Crystal & Symmetry & Case & Functional & Remark & Result \\
\hline
Co₈Rh & I4/mmm & (100) surface plane, 3.7 Å film & HSE06 & - & near-Fermi-level density of states (DOS, window half-width ≈ 0.2 eV) 0.204 states/eV per atom; spin polarization ratio near the Fermi energy 5.16 %; largest local magnetic moment (spin contribution) 2.266 μB \\
Ag₅AuTe₈ & I4̄ & neutral point defect Agᵢ, 28-atom cell, from the pure elements & r2SCAN+SOC & doubtful: it includes the strain energy of another functional's geometry & defect formation energy 0.3 eV \\
SbScSeTe₂ & C2/m & - & rVV10 & - & reciprocal of the direction-averaged inverse hole effective mass 0.325 m_e; G_VRH 18.75 GPa; E_VRH 46.90 GPa; Poisson's ratio νH in the Hill approximation 0.251 \\
Au2AgIn2 & Pmmn & neutral In vacancy (10-fold site), 30-atom cell & HISS & - & near-Fermi-level density of states (DOS, window half-width ≈ 0.4 eV) 0.285 states/eV per atom \\
VTaO4 & P2/c & neutral O interstitial, 24-atom cell, from the pure elements & PBEsol & - & defect formation energy 0.2 eV \\
AlGe₂In₂RhY₃ & Ama2 & - & r2SCAN & - & cell volume per atom 21 Å³/atom \\
Bi₃Hf & Cmcm & - & HISS & - & theoretical band gap 0.0 eV \\
CuIrS2 & P21/m & - & SevenNet-0 (machine-learned potential) & - & G_VRH 18.88 GPa; E_VRH 53.37 GPa; Poisson's ratio νH in the Hill approximation 0.414; speed of sound (longitudinal, polycrystalline) 4.252 km/s; isotropic aggregate VS 1.632 km/s; Debye temperature ΘD from the average sound velocity 207.5 K \\